DFT results

orthorhombic Cs4Ag2PBi (Amm2), neutral Ag vacancy defect, 32-atom cell, from the pure elements
functional: SCAN+rVV10
remark: doubtful: it includes the strain energy of another functional's geometry
formation energy: 1.2 eV

monoclinic InAl3Sb4 (Cm), (010) surface, 4.4 Å film
functional: LDA
electron affinity: 3.7 eV

rhombohedral BaCa (R-3m)
functional: r2SCAN
lattice constant a: 4.183 Å
lattice constant c: 20.93 Å

triclinic H2InAsO5 (P-1), Zn substitutional on In, 1 in 4
functional: LDA
calculated widest gap near the Fermi level: 2.196 eV
calculated gap between filled and empty levels: 0.258 eV

tetragonal magnesium indium selenide (I-42m), (101) surface, 15.5 Å film
functional: PBEsol
electron affinity: 4.9 eV

orthorhombic Ti2Ru3Ir3Al4 (Imm2), Fe substitutional on Ir (next to 6 Al, 4 Ir, 2 Ru and 2 Ti), 1 in 6
functional: r2SCAN
lattice constant a: 4.225 Å
lattice constant b: 4.262 Å
lattice constant c: 18.09 Å
mean distance from the doped site to its 14 nearest neighbours: 2.755 Å
change in volume per atom: -1.006 %

Al3BP3As (Pmm2), C substituting for As, 1 in 4
functional: r2SCAN
substitution energy: 1.4 eV

Hf4CN3 (P-3m1), (11-20) surface, 7.9 Å film
functional: r2SCAN
work function: 3.9 eV

monoclinic Pt7Cu5 (C2), Ga substitutional on Pt (site 3 of 5), 1 in 21
functional: MACE-MPA-0 (machine-learned potential)
substitution energy: -1.2 eV

TlCdAsBr6 (P312), (11-20) surface, 3.5 Å film
functional: HSE06
electron affinity: 4.0 eV

tetragonal MnPd4Al5 (P4/mmm), (101) surface, 11.8 Å film
functional: LDA
remark: doubtful: it includes the strain energy of another functional's geometry
surface energy: 2.3 J/m²

trigonal Rh3Ge2 (P-3m1), neutral H in an interstitial position, 30-atom cell, Ge-rich
functional: SG4
remark: doubtful: it includes the strain energy of another functional's geometry
formation energy: 0.2 eV

tetragonal HfNbIn (I4mm), (110) surface, 17.5 Å film
functional: r2SCAN
work function: 4.5 eV

TiIr4Zn2Ga (P4/mmm), neutral Ga vacancy, 32-atom cell
functional: r²SCAN+SOC
density of states within about 0.4 eV of the Fermi level: 0.363 states/eV per atom

YCoGa (P-62m)
functional: HSE06
density of states within about 0.2 eV of the Fermi level: 0.560 states/eV per atom

WNi3 (P63/mmc), (0001) surface, 8.4 Å film
functional: HSE06
remark: doubtful: it includes the strain energy of another functional's geometry
surface energy: 2.4 J/m²

Ti5Pt (P2/m)
functional: PBEsol
volume: 16 Å³ per atom

orthorhombic CdPd17Te12 (Amm2)
functional: HSE06
density of states within about 0.4 eV of the Fermi level: 0.399 states/eV per atom

tetragonal Rh3Mg2Ga (P4/mmm)
functional: r2SCAN
lattice constant a: 3.046 Å
lattice constant c: 9.229 Å
density: 8.281 g/cm³
mean distance to the nearest neighbour: 2.621 Å
mean distance from Ga to its 8 nearest neighbours: 2.584 Å

tetragonal SrCoZnP (P4/nmm), neutral antisite Zn on the Co sublattice, 32-atom cell, from the pure elements
functional: SevenNet-l3i5 (machine-learned potential)
formation energy: 0.7 eV

rhombohedral Fe8Al3 (R-3m)
functional: PBEsol
formation energy: -0.2 eV per atom

Zr2Pt2GaSb (I-42d), (110) surface, 8.8 Å film
functional: PBEsol
work function: 4.0 eV

orthorhombic InAlN2 (Pmn21), neutral In vacancy defect (site 2 of 2), 32-atom cell, from the pure elements
functional: HSE06
formation energy: 6.3 eV

tetragonal TiAgAl2 (I-4m2), neutral antisite Al on the Ag sublattice, 36-atom cell, from the pure elements
functional: MACE-MPA-0 (machine-learned potential)
formation energy: -0.8 eV